Computed values

compound  case  method  remark  result
near-interface Si dangling bond with three O back-bonds at SiO2/Si-strained Si0.75Ge0.25(110)  4.3 Å into the amorphous SiO2 from interface 2, total charge 0, reaction: Si-H + HCl → Si-Cl + H2  r2SCAN + harmonic transition-state theory  one path at one site in one model; the reactants have a lower arrangement; only H's modes are counted; no tunnelling; not checked against measurements  kinetic isotope effect on the forward rate, hydrogen over deuterium (at 125 °C) 2.5; kinetic isotope effect on the forward rate, hydrogen over deuterium (at 400 °C) 2.0
a regular Al-O bond near the interface of Al2O3 on GaN(0001)  1.1 Å into the amorphous Al2O3 from interface 2, the N face, (000-1), of GaN against Al2O3, total charge 0, reaction: among the atoms of Al-O + HF, a step that breaks Al-O and O-H and forms Al-O and O-H  r2SCAN + harmonic transition-state theory  one path at one site in one model; a more direct path may be much lower; more than one step, with one saddle converged; only H's modes are counted; no tunnelling; not checked against measurements  kinetic isotope effect on the forward rate, hydrogen over deuterium (at 125 °C) 2.2; kinetic isotope effect on the forward rate, hydrogen over deuterium (at 400 °C) 1.8; kinetic isotope effect on the reverse rate, hydrogen over deuterium (at 125 °C) 1.9; kinetic isotope effect on the reverse rate, hydrogen over deuterium (at 400 °C) 1.6
normal Si-Si bond close to the Si(001)/SiO2 interface in model 3  1.6 Å into the Si from interface 1, total charge 0, reaction: Si-Si + HCl → Si-Cl + H-Si  r2SCAN + harmonic transition-state theory  one path at one site in one model; more than one step, with one saddle converged; only H's modes are counted; no tunnelling; not checked against measurements  kinetic isotope effect on the forward rate, hydrogen over deuterium (at 125 °C) 2.7; kinetic isotope effect on the forward rate, hydrogen over deuterium (at 400 °C) 2.0; kinetic isotope effect on the reverse rate, hydrogen over deuterium (at 125 °C) 2.3; kinetic isotope effect on the reverse rate, hydrogen over deuterium (at 400 °C) 1.8
As_2O≡Ga• centre near the interface of Al2O3 on cation-terminated In0.5Ga0.5As(001)  0.5 Å into the In0.5Ga0.5As from interface 1, the upper cation-terminated (001) face of In0.5Ga0.5As against Al2O3, total charge 0, reaction: among the atoms of Ga• + NH3, a step that breaks N-H and forms Ga-H and Al-O  r2SCAN + harmonic transition-state theory  one path at one site in one model; a more direct path may be much lower; only H's modes are counted, with one too many at the saddle; no tunnelling; not checked against measurements  kinetic isotope effect on the forward rate, hydrogen over deuterium (at 125 °C) 4.1; kinetic isotope effect on the forward rate, hydrogen over deuterium (at 400 °C) 2.0
near-interface Ge dangling bond with two Si and one Ge back-bonds at SiO2 on strain-relaxed Si0.5Ge0.5(001)  1.4 Å into the Si0.5Ge0.5 from interface 1, total charge 0, reaction: Ge• + H2O → Ge-OH + H  r2SCAN + harmonic transition-state theory  one path at one site in one model; the released atom ends up bonded, not free; more than one step, with one saddle converged; only H's modes are counted; no tunnelling; not checked against measurements  kinetic isotope effect on the forward rate, hydrogen over deuterium (at 125 °C) 7.0; kinetic isotope effect on the forward rate, hydrogen over deuterium (at 400 °C) 3.2; kinetic isotope effect on the reverse rate, hydrogen over deuterium (at 125 °C) 2.6; kinetic isotope effect on the reverse rate, hydrogen over deuterium (at 400 °C) 1.8
germanium dangling bond back-bonded to three germanium atoms near the interface of HfO2 with Ge(001)  0.6 Å into the Ge from interface 1, the upper (001) face of Ge against HfO2, total charge 0, reaction: Ge-H → bare Ge + H in a nearby bond  r2SCAN + harmonic transition-state theory  one path at one site in one model; a route with other bond changes is lower; only H's modes are counted; no tunnelling; not checked against measurements  kinetic isotope effect on the forward rate, hydrogen over deuterium (at 125 °C) 2.1; kinetic isotope effect on the forward rate, hydrogen over deuterium (at 400 °C) 1.7; kinetic isotope effect on the reverse rate, hydrogen over deuterium (at 125 °C) 1.7; kinetic isotope effect on the reverse rate, hydrogen over deuterium (at 400 °C) 1.5
silicon dangling bond back-bonded to three silicon atoms near the interface of HfSiO4 with Si(001)  0.5 Å into the Si from interface 2, the lower (001) face of Si against HfSiO4, total charge 0, reaction: Si-F + H2O → Si-OH + HF  r2SCAN + harmonic transition-state theory  one path at one site in one model; an end point may not be fully relaxed; only H's modes are counted, with one too many at the saddle; no tunnelling; not checked against measurements  kinetic isotope effect on the forward rate, hydrogen over deuterium (at 125 °C) 1.3; kinetic isotope effect on the forward rate, hydrogen over deuterium (at 400 °C) 1.1; kinetic isotope effect on the reverse rate, hydrogen over deuterium (at 125 °C) 0.9; kinetic isotope effect on the reverse rate, hydrogen over deuterium (at 400 °C) 1.0